Computed values

Within PET-OMAD-S (machine-learned potential), neutral interstitial Ti in Ti₅Ge₂Sb [I4/mcm] (32-atom cell, from the pure elements) is found to have a defect formation enthalpy ΔH_f of 3.2 eV.
A neutral missing In atom (site 2 of 2) in Sc₃In₂Al₃N₈ [P2/m] (32-atom cell, from the pure elements) was studied in r2SCAN+rVV10, where its defect formation enthalpy ΔH_f equals 5.2 eV.
Neutral Ta on the W site in TaWRu₆ [P4/mmm] (32-atom cell, from the pure elements) was studied in DFT-HSE06 (remark: doubtful: it includes the strain energy of another functional's geometry), where its defect formation enthalpy ΔH_f equals -0.9 eV.
A neutral missing O atom (5-fold site) in Mg₆GaO₈ [Fm3̄m] (30-atom cell, from the pure elements) was studied in vdW-DF-C09 (remark: doubtful: it includes the strain energy of another functional's geometry), where its defect formation enthalpy ΔH_f equals 1.6 eV.
Neutral interstitial O in Zr₃ZnIn₂ [P4/mmm] (24-atom cell, from the pure elements) was studied in DFT-PBEsol, where its defect formation enthalpy ΔH_f equals -3.5 eV.
Within DFT-r2SCAN, a neutral N vacancy (site 2 of 2) in TaWN [P31m] (27-atom cell, from the pure elements) is found to have a defect formation enthalpy ΔH_f of 2.1 eV.
A neutral missing Au atom (next to 2 Au, 6 Ni and 4 Sn) in Ni₃Au₂CuSn₂ [Pm] (32-atom cell, from the pure elements) was studied in TM (remark: doubtful: it includes the strain energy of another functional's geometry), where its defect formation enthalpy ΔH_f equals 0.6 eV.
Within DFT-HSE06, neutral interstitial Te in Sc₄GaTe₂Se [P2/m] (32-atom cell, from the pure elements) (remark: doubtful: it includes the strain energy of another functional's geometry) is found to have a defect formation enthalpy ΔH_f of 2.1 eV.
Within DFT-r2SCAN, a neutral missing Ge atom (4-fold site) in Sr₂Pt₄NiGe₃ [P4̄m2] (30-atom cell, from the pure elements) is found to have a defect formation enthalpy ΔH_f of 1.9 eV.
A neutral Sn-on-Si antisite (site 3 of 5) in SnSi3 [P-4m2] (24-atom cell, Sn-rich) was studied in DFT-r2SCAN, where its defect formation enthalpy ΔH_f equals 0.5 eV.
A neutral missing Ge atom (site 1 of 5) in Sn₃Ge₅Se₅Te₃ [Pm] (32-atom cell, from the pure elements) was studied in PET-OMat-S (machine-learned potential) (remark: doubtful: it includes the strain energy of another functional's geometry), where its defect formation enthalpy ΔH_f equals 0.6 eV.
A neutral missing Sc atom in Sc₃MnAl₃Si₂ [P31m] (27-atom cell, from the pure elements) was studied in DFT (LDA) (remark: not the ground state; doubtful: it includes the strain energy of another functional's geometry), where its defect formation enthalpy ΔH_f equals 3.8 eV.
A neutral Zn vacancy in Y4ZnSe3 [Pm-3m] (32-atom cell, from the pure elements) was studied in DFT-r2SCAN (remark: doubtful: the k-mesh, or the interpolation on it, may be too coarse), where its defect formation enthalpy ΔH_f equals 1.2 eV.
Within PET-OMat-S (machine-learned potential), a neutral missing As atom in InGa₂N₂As [Imm2] (30-atom cell, from the pure elements) is found to have a defect formation enthalpy ΔH_f of -1.1 eV.
Within DFT (LDA), neutral interstitial H in La₅CSe₄ [I4] (40-atom cell, from the pure elements) (remark: doubtful: it includes the strain energy of another functional's geometry) is found to have a defect formation enthalpy ΔH_f of -0.8 eV.
Within OFR2, a neutral H interstitial in CoPt4Ni3Si4 [Pm] (24-atom cell, from the pure elements) (remark: doubtful: it includes the strain energy of another functional's geometry) is found to have a defect formation enthalpy ΔH_f of 0.9 eV.
A neutral In-on-Ir antisite in Ba3Ir4In4 [I-42m] (33-atom cell, from the pure elements) was studied in DFT-r2SCAN, where its defect formation enthalpy ΔH_f equals 0.2 eV.
Within DFT-PBEsol, a neutral missing Si atom in Pt₂GaSi [P2₁/m] (32-atom cell, from the pure elements) is found to have a defect formation enthalpy ΔH_f of 2.8 eV.
Within DFT-HSE06, a neutral Ac interstitial in LiAcSbH [P3m1] (32-atom cell, from the pure elements) (remark: doubtful: it includes the strain energy of another functional's geometry) is found to have a defect formation enthalpy ΔH_f of 6.5 eV.
A neutral Sb vacancy (site 1 of 2) in Ga4AsSb3 [P-4m2] (32-atom cell, from the pure elements) was studied in DFT-HSE06 (remark: doubtful: it includes the strain energy of another functional's geometry), where its defect formation enthalpy ΔH_f equals 3.3 eV.
Neutral interstitial H in La₂TiIr₄Ge₃ [P4̄m2] (30-atom cell, from the pure elements) was studied in SCAN+rVV10 (remark: doubtful: it includes the strain energy of another functional's geometry), where its defect formation enthalpy ΔH_f equals -0.2 eV.
Within SevenNet-l3i5 (machine-learned potential), a neutral Se vacancy (next to 6 Sc) in ScSbSeTe2 [C2/m] (30-atom cell, from the pure elements) (remark: doubtful: it includes the strain energy of another functional's geometry) is found to have a defect formation enthalpy ΔH_f of 3.7 eV.
Neutral S on the Ti site in a sheet of TiS₃ (32-atom cell, Ti-rich) was studied in DFT-PBEsol, where its defect formation enthalpy ΔH_f equals 7.8 eV.
Within PET-OMAD-S (machine-learned potential), neutral interstitial Li in Ge₄Si₃ [Cm] (42-atom cell, Ge-rich) is found to have a defect formation enthalpy ΔH_f of -0.1 eV.